DFT results

La2O8TaV (#119) | PET-OMAD-S (machine-learned potential) | volume: 16.1 Å³ per atom
InPt2Sn (#123) | BEEF-vdW | formation energy: -0.30 eV per atom